DFT results

## amorphous InGaZnO4 with 6.9 OH/nm², band of the Si-H stretch of SiH3 bonded to O (the 3rd highest in wavenumber of 3 such; one mode per cell) at the reacting site before the step O-SiH3* + H2O → O-SiH2(OH)* + H2 (earlier: SiH3(NiPr2) binds at O-H and loses NiPr2 as HNiPr2), cell covering 1.2 square nanometres
rev-vdW-DF2 results
remark: not checked against measurements; one small patch, and a learned potential made the glass
out-of-plane IR intensity per cell: 1.4 km/mol

## Si2N2O glass, reaction Si-O + H2S → Si-SH + H-O of one molecule with one Si-O bond, one bond chosen as representative, 1.64 Å long, coordination 1 O + 3 N at the attacked Si and 2 Si at the leaving O, angle at that O 133°
r2SCAN+rVV10 results
remark: a learned potential made the glass; the attacked bond doesn't fully break
transition-state ΔZPE with respect to the free molecule and the bare glass: 0.11 eV
reaction-energy zero-point correction ΔZPE (free gas and pristine glass as reference): 0.19 eV